compound; space group; functional; remark; bulk modulus K [GPa]
tetragonal In2 Pt1 Sc1; I4/mmm; SevenNet-0 (machine-learned potential); doubtful: it relaxed to a cell whose proportions differ from the given one's by over 8%; 72